MgHgTeSe (R3m, #160) (element: Mg) was studied in r²SCAN, where its mean screening shift of Mg 2p3/2 equals 1.09 eV.